Calculated properties

manganese orthostannate in Cmmm / r²SCAN (remark: doubtful) / directional harmonic mean hole mass ⟨1/m_h*⟩⁻¹: 1.136 m₀
Li2Al2Se3Te in C2 / r²SCAN (remark: doubtful) / directional harmonic mean hole mass ⟨1/m_h*⟩⁻¹: 0.617 m₀
CsGaC2S6 in R-3 / TASK / directional harmonic mean hole mass ⟨1/m_h*⟩⁻¹: 1.511 m₀
Be2TeSe in Cmmm / GGA-PBEsol / directional harmonic mean hole mass ⟨1/m_h*⟩⁻¹: 0.443 m₀ / isotropic shear modulus μ (Hill approximation): 30.50 GPa / Hill-averaged Young's modulus: 78.69 GPa / highest phonon frequency at q = 0 for the cell used in the calculation: 544.4 cm-1 / formation energy referenced to the P42/mnm phases of BeSe and BeTe: 18.94 meV per atom / ν (Hill average): 0.290
LaTaN2Se in P4mm / r²SCAN / directional harmonic mean hole mass ⟨1/m_h*⟩⁻¹: 0.423 m₀
Mg4SiGeO8 in F-43m / r²SCAN / directional harmonic mean hole mass ⟨1/m_h*⟩⁻¹: 2.122 m₀ / highest phonon frequency at q = 0 for the cell used in the calculation: 804.8 cm-1 / formation energy referenced to the Fd-3m phases of Mg2SiO4 and Mg2GeO4: 4.928 meV per atom
LiFeCl4 in I-4 / r²SCAN / directional harmonic mean hole mass ⟨1/m_h*⟩⁻¹: 1.832 m₀ / maximum spin magnetic moment on a single atom: 3.897 μ_B
CsYTe2 in P-3m1 / SCAN+rVV10 / directional harmonic mean hole mass ⟨1/m_h*⟩⁻¹: 0.366 m₀
Sb4Se4BrCl3 in Cm / r2SCAN+D3(BJ)-ATM / directional harmonic mean hole mass ⟨1/m_h*⟩⁻¹: 0.953 m₀ / formation energy referenced to the P63mc phases of SbSeCl and SbSeBr: 0.740 meV per atom
SrCa3Te3S in Amm2 / r2SCAN+D3(BJ)-ATM / directional harmonic mean hole mass ⟨1/m_h*⟩⁻¹: 0.419 m₀ / highest phonon frequency at q = 0 for the cell used in the calculation: 240.6 cm-1 / formation energy referenced to the Cmmm phases of SrCa3S4 and SrCa3Te4: 43.53 meV per atom
NaAlSnO4 in I-4 / HSE (remark: doubtful) / directional harmonic mean hole mass ⟨1/m_h*⟩⁻¹: 4.503 m₀
Sc4YN5 in Immm / r²SCAN / directional harmonic mean hole mass ⟨1/m_h*⟩⁻¹: 0.358 m₀ / isotropic shear modulus μ (Hill approximation): 154.1 GPa / Hill-averaged Young's modulus: 368.0 GPa / ν (Hill average): 0.194 / v_L (polycrystal): 9.354 km/s
KNa2Au3Sb2 in R-3m / rMGGAC / directional harmonic mean hole mass ⟨1/m_h*⟩⁻¹: 0.205 m₀
Th4N4BrCl3 in I4mm / r²SCAN / directional harmonic mean hole mass ⟨1/m_h*⟩⁻¹: 1.130 m₀ / highest phonon frequency at q = 0 for the cell used in the calculation: 668.3 cm-1 / formation energy referenced to the P4/nmm phases of ThNCl and ThNBr: 6.901 meV per atom
Al3Ga2NPAs3 in Cm / GGA-PBEsol / directional harmonic mean hole mass ⟨1/m_h*⟩⁻¹: 0.398 m₀ / highest phonon frequency at q = 0 for the cell used in the calculation: 643.6 cm-1 / formation energy referenced to the Cm phases of Ga5NPAs3 and Al5NPAs3: 45.41 meV per atom
BaSnBiTaO6 in Cm / r²SCAN (remark: doubtful) / directional harmonic mean hole mass ⟨1/m_h*⟩⁻¹: 1.530 m₀